DFT results

amorphous Ga-Zn oxide (Ga:Zn = 1:1), O atom (neighbours Ga at 1.88 Å (which has 4 O), Zn at 1.93 Å (4 O), Ga at 1.96 Å (5 O)), defect-free, quenched sample 1, 1 eV broadening, energy scale calibrated to ZnO's measured peak
functional: r2SCAN with half a core hole
remark: not checked against measurements; a learned potential made the glass
peak cross-section of the O K-edge absorption (1st of 5 peaks): 1.13 Mb
peak cross-section of the O K-edge absorption (2nd of 5 peaks): 1.25 Mb
peak cross-section of the O K-edge absorption (3rd of 5 peaks): 0.63 Mb
peak cross-section of the O K-edge absorption (4th of 5 peaks): 0.52 Mb
peak cross-section of the O K-edge absorption (5th of 5 peaks): 0.55 Mb

amorphous GaZnO_x (Ga/Zn = 1/5), O atom (neighbours Ga at 1.87 Å (which has 4 O), Zn at 1.96 Å (4 O), Zn at 1.99 Å (4 O), Ga at 2.21 Å (5 O)), defect-free, melt-quenched sample 6, broadened by 1 eV, energy scale aligned to the experimental peak of ZnO
functional: r2SCAN with half a core hole
remark: not checked against measurements; a learned potential made the glass
peak cross-section of the O K-edge absorption (1st of 3 peaks): 1.18 Mb
peak cross-section of the O K-edge absorption (2nd of 3 peaks): 0.89 Mb
peak cross-section of the O K-edge absorption (3rd of 3 peaks): 0.42 Mb

amorphous phase of In-Ga-Zn-O with 1:4:1 cation stoichiometry, O atom (neighbours Ga at 1.85 Å (which has 5 O), Ga at 1.87 Å (4 O), In at 2.27 Å (6 O)), defect-free, melt-quenched sample 3, broadened by 1 eV, energy scale aligned to the experimental peak of ZnO
functional: r2SCAN with a full core hole
remark: not checked against measurements; a learned potential made the glass
peak cross-section of the O K-edge absorption (1st of 2 peaks): 0.99 Mb
peak cross-section of the O K-edge absorption (2nd of 2 peaks): 0.68 Mb

amorphous InGaZnO4 of low density (5.24 g/cm³), O atom (of a hydroxyl; neighbours Zn at 1.96 Å (which has 4 O), In at 2.13 Å (5 O); H at 0.966 Å; 0.97 Å from the defect) at interstitial H (charge +1; as a hydroxyl; nearest metals Zn at 2.5 Å, In at 2.7 Å, Ga at 3.2 Å, Ga at 3.4 Å and Zn at 3.5 Å), 1 eV broadening, energy scale calibrated to ZnO's measured peak
functional: r2SCAN with a full core hole
remark: not checked against measurements; a learned potential made the glass
peak cross-section of the O K-edge absorption (1st of 4 peaks): 1.66 Mb
peak cross-section of the O K-edge absorption (2nd of 4 peaks): 0.73 Mb
peak cross-section of the O K-edge absorption (3rd of 4 peaks): 0.48 Mb
peak cross-section of the O K-edge absorption (4th of 4 peaks): 0.56 Mb

amorphous InGaO_x (In/Ga = 3/1), O atom (neighbours In at 2.05 Å (which has 5 O), In at 2.11 Å (6 O), In at 2.12 Å (5 O)), defect-free, melt-quenched sample 8, broadened by 1 eV, energy scale aligned to the experimental peak of ZnO
functional: LAK with a full core hole on r2SCAN geometries
remark: not checked against measurements; a learned potential made the glass
peak cross-section of the O K-edge absorption (1st of 5 peaks): 1.10 Mb
peak cross-section of the O K-edge absorption (2nd of 5 peaks): 0.83 Mb
peak cross-section of the O K-edge absorption (3rd of 5 peaks): 0.51 Mb
peak cross-section of the O K-edge absorption (4th of 5 peaks): 0.45 Mb
peak cross-section of the O K-edge absorption (5th of 5 peaks): 0.51 Mb

amorphous InGaO_x (In/Ga = 2/1), O atom (of a hydroxyl; neighbours In at 2.19 Å (which has 6 O), In at 2.23 Å (6 O), In at 2.40 Å (5 O); H at 0.980 Å; 0.98 Å from the defect) at interstitial H (charge +1; as a hydroxyl; nearest metals In at 2.6 Å, In at 2.6 Å, In at 2.9 Å, In at 3.2 Å and Ga at 3.4 Å), broadened by 1 eV, energy scale aligned to the experimental peak of ZnO
functional: r2SCAN with a full core hole
remark: not checked against measurements; a learned potential made the glass
peak cross-section of the O K-edge absorption (1st of 2 peaks): 1.57 Mb
peak cross-section of the O K-edge absorption (2nd of 2 peaks): 1.04 Mb

amorphous InZnO_x (In/Zn = 1/2), O atom (neighbours Zn at 1.97 Å (which has 4 O), Zn at 2.02 Å (4 O), Zn at 2.12 Å (5 O), In at 2.44 Å (6 O)), defect-free, melt-quenched sample 3, broadened by 1 eV, energy scale aligned to the experimental peak of ZnO
functional: r2SCAN with a full core hole
remark: not checked against measurements; a learned potential made the glass
peak cross-section of the O K-edge absorption (1st of 3 peaks): 1.03 Mb
peak cross-section of the O K-edge absorption (2nd of 3 peaks): 0.65 Mb
peak cross-section of the O K-edge absorption (3rd of 3 peaks): 0.51 Mb

amorphous phase of In-Ga-Zn-O with 3:2:1 cation stoichiometry, O atom (neighbours Ga at 1.87 Å (which has 5 O), Zn at 1.93 Å (5 O), In at 2.09 Å (5 O)), defect-free, melt-quenched sample 6, broadened by 1 eV, energy scale aligned to the experimental peak of ZnO
functional: r2SCAN with a full core hole
remark: not checked against measurements; a learned potential made the glass
peak cross-section of the O K-edge absorption (1st of 3 peaks): 0.96 Mb
peak cross-section of the O K-edge absorption (2nd of 3 peaks): 0.89 Mb
peak cross-section of the O K-edge absorption (3rd of 3 peaks): 0.43 Mb